Computed values

Formula & Space group & System & Theory & Remark & Result \\
\hline
trigonal BScN2 & No. 164 & - & rev-vdW-DF2 & - & ΔHf -0.88 eV atom⁻¹ \\
trigonal Hf3Zr2VN6 & No. 156 & under biaxial strain of +2% in the (0001) plane, other dimensions fixed & r²SCAN & - & mean density of states in a window of roughly ±0.4 eV centred on EF 0.434 states/eV per atom; total energy per atom referenced to zero strain 18.11 meV atom⁻¹; mean biaxial stress (tension positive) 12.11 GPa \\
tetragonal K6ZnCdH10 & No. 121 & +1% biaxial strain parallel to (001) & HSE06@PBE & - & calculated band gap 4.68 eV \\
tetragonal SrSc2ZrO6 & No. 123 & - & PBEsol & doubtful & harmonic mean of the directional hole effective masses 0.911 m₀ \\
trigonal ScAlSi2 & No. 164 & - & PBEsol & - & atomic volume 17.4 Å^3/atom \\
tetragonal CrFe5Al4 & No. 123 & - & PBEsol & - & mean density of states in a window of roughly ±0.2 eV centred on EF 1.014 states/eV per atom; electron spin polarization in an energy window around EF -53.10 %; maximum local spin moment 0.691 μ_B; E_MCA (positive: easy axis, negative: easy plane) -0.003 meV atom⁻¹; E_MCA/V (easy axis positive) -0.048 MJ/m³; element-resolved orbital moment for the most magnetic element 0.021 μ_B \\
trigonal InAlP2 & No. 156 & at the lattice parameters of InAlAs2 & PBEsol & - & electron effective mass m* 0.09 m₀ \\
Cu2CrSiSe4 & Pmn21 & +3.6% biaxial strain in the (100) plane & vdW-DF2 & - & mean density of states in a window of roughly ±0.4 eV centred on EF 0.400 states/eV per atom; electron spin polarization in an energy window around EF 96.50 %; maximum local spin moment 3.605 μ_B \\
CO2 & P42/mnm & - & PET-MAD-S 1.6+D3(BJ) (machine-learned potential) & - & lowest q = 0 optical phonon frequency ν_opt (minus sign if imaginary) 100.0 cm^-1 \\
hexagonal La2GaAl2Sn & No. 187 & - & TM & - & mean density of states in a window of roughly ±0.2 eV centred on EF 0.413 states/eV per atom \\
tetragonal LaScAl2O6 & No. 123 & at 3 gigapascals & PBEsol & - & harmonic mean of the directional hole effective masses 0.823 m₀ \\
tetragonal Au5NiSb & No. 123 & - & LDA & - & atomic volume 17.8 Å^3/atom \\
rhombohedral TlUF6 & No. 148 & - & revM06 & - & atomic volume 16.5 Å^3/atom \\
tetragonal Ta5VPt2 & No. 115 & - & r²SCAN & - & ΔHf -0.45 eV atom⁻¹ \\
Cd2HgSnTe4 & P1 & - & PET-OMat-S (machine-learned potential) & - & ΔHf -0.29 eV atom⁻¹ \\
tetragonal RhCo3Ag3Au & No. 115 & at the lattice parameters of RhCo3Ag3Cu & PBEsol & - & reflectance (589 nm) 67.83 %; n(589 nm) 2.332; imaginary refractive index (589 nm) 4.230; n(193 nm) 1.135; imaginary refractive index (193 nm) 1.523 \\